Compound & Space group & System & Theory & Remark & Result \\
\hline
Cd2S2SeZn & I-4m2 & (1 0 0) facet, t_film = 6.1 Å & rev-vdW-DF2 & - & electron affinity 4.2 eV \\
ThGeO4 & I41/a & - & MACE-MPA-0+D3(BJ) (machine-learned potential) & - & formation energy -3.0 eV/atom \\
CaCdSn & P31m & neutral Sn-site vacancy (V(Sn)) (next to 3 Ca and 6 Cd), supercell size: 27 atoms & PBE & - & density of states within about 0.4 eV of the Fermi level 0.258 states/eV per atom \\
CdMg3S4 & Pm-3m & - & HSE03 & doubtful: it includes the strain energy of another functional's geometry & energy of mixing from CdS and MgS in the Fm-3m structure 26.39 meV/atom \\
Ge5N8Si & R-3m & - & GLLB-SC & - & electron effective mass 0.23 m_e \\
CrNi3 & P-6m2 & (11-20) facet, t_film = 7.4 Å & PBEsol & doubtful & mean distance to the nearest neighbour 2.380 Å; distance between the film's outermost nuclei 6.308 Å; shortest distance between two atoms 2.341 Å \\
PdSnTh & F-43m & (1 1 0) facet, t_film = 14.2 Å & HSE06 & - & ionization potential 3.6 eV \\
As3Ga4In2P3 & Cm & - & HSE06@PBE & - & theoretical band gap 1.3 eV \\
GaInSe2 & Pmn21 & - & MACE-MPA-0+D3(BJ) (machine-learned potential) & - & volume 27 Å³/atom \\
PbSe5Sn4 & I4/mmm & (1 0 0) facet, t_film = 8.5 Å & r2SCAN & - & ionization potential 4.6 eV \\
AlIn2P2Sb & Imm2 & neutral In-site vacancy (V(In)) (next to 4 P), supercell size: 30 atoms & r2SCAN & doubtful: the moment doesn't fit the electron count, so bands are partly filled on this k-mesh & net spin moment of the cell 1.187 μB; largest spin moment on one atom 0.125 μB \\
FeB-type HfSi & - & (0 0 1) facet, t_film = 7.9 Å & PBE & - & density of states within about 0.2 eV of the Fermi level 0.765 states/eV per atom \\